Calculated properties

At the r2SCAN level, an O atom (bonded to 1 In and 2 Ga; 3.15 Å from the defect) at an O vacancy with one H 3.4 Å away (charge -1; as H on metal; the missing O was bonded to 3 In and 1 Zn; the metals nearest to the vacant site are Ga at 1.6 Å, In at 1.7 Å, In at 2.4 Å, Zn at 3.0 Å and In at 3.6 Å) in amorphous oxide with a metal composition of In:Ga:Zn = 2:1:1 (remark: such values missed their lab check; a learned potential made the glass; metals trap two of the electrons, and in HSE06 such forms are almost never as stable as charge +1; the sign means little, as η is near 1) shows a nuclear quadrupole coupling constant C_Q of ¹⁷O of -4.77 MHz and an electric-field-gradient (EFG) asymmetry η of 0.96. According to HSE06 ΔSCF on r2SCAN geometries, an O atom (neighbours Ga at 1.79 Å (which has 4 O), In at 2.03 Å (4 O), Zn at 2.12 Å (4 O); 2.84 Å from the defect) at interstitial H (charge -1; as H on metal; nearest metals Ga at 1.7 Å, In at 2.1 Å, Zn at 3.5 Å, Ga at 3.6 Å and Ga at 3.8 Å) in amorphous oxide with a metal composition of In:Ga:Zn = 1:2:1 (remark: not checked against measurements; a learned potential made the glass; usually not the lowest form at this charge; includes a lasting rearrangement of the glass; without the cell's charged background, about 0.2 eV higher per unit of positive charge) has an O 1s XPS binding energy shift vs. the mean over O atoms in the defect-free film of -0.42 eV. At the LAK on r2SCAN geometries level, an O atom (bonded to 4 In at 2.14 to 2.24 Å) in amorphous In2O3 (defect-free, quenched sample 7) (remark: such values missed their lab check; a learned potential made the glass; the sign means little, as η is near 1) shows a nuclear quadrupole coupling constant C_Q of ¹⁷O of -1.49 MHz. According to ωB97M-V/SMD//B3LYP-D4, the first intermediate along the pathway for F⁻-induced breaking of the Si-N bond of the SiNₓ model cluster Si(OH)3-NHSiH3 in water (4 further explicit waters, etchant at 1 mol/L, associative path; at this point: adduct) has a Wiberg bond order (WBO) of the silicon–nitrogen bond to the leaving group of 0.75, an IAO charge on the central Si atom of 1.86 e, a net atomic charge of the leaving N from IAO population analysis of -1.19 e and a WBI of the newly formed Si–F bond of 0.46. At the RPBE-D3//r2SCAN+rVV10 level, CH4 adsorbed on zinc-blende ZnS(110), with one H2S for each top Zn, a third of them split into SH and H (coverage 0.82 per nm², intact) (remark: not checked against measurements) shows an E_ads (negative for stable adsorption) of -0.17 eV. At the r2SCAN+rVV10 level, clean hexagonal La2O3(0001) after uptake of 11.6 HF/nm² (surface unit cell of 1.20 nm²) (remark: a rebuilt layer, which a real surface needn't reach) shows a mean Bader charge before the modification, lifted surface O bonded to 2 H of the added atoms of -1.40 e, a mean Bader charge of lifted surface O bonded to 2 H from the added atoms, after modification of -1.26 e, an avg. O–La backbond length, pre-modification (only bonds left intact, raised surface O with 2 added H attached) of 2.533 Å and an average length of the intact O–La back bonds after surface modification (lifted surface O bonded to 2 added H) of 2.641 Å. According to HSE06, indium interstitial near the heterointerface of an amorphous HfO2 film on amorphous InGaZn4O7 (0.4 Å from interface 1 in a-HfO2, bonded to 4 O for q = +3 and to 3 O for q = +1) (remark: one site in one model; the defect moves or rebonds away from this site) has a total spin moment in charge state +1 of 0.00 μB, a d_min of the In atom (bond to O, q = +1) of 2.136 Å and an IAO charge of the In atom, charge state +1 of 0.33 e. According to rev-vdW-DF2, Mo(CO)6* → Mo(CO)5* + CO* on tetragonal MoSi2(112) (Si-terminated) with 4.8 H/nm² preadsorbed (1.65 nm² surface supercell) (remark: this method missed its lab check on clean surfaces' barriers; it binds differently on the clean surface) has a ΔΔE_TS (covered − clean, each vs. gas phase) of 0.05 eV.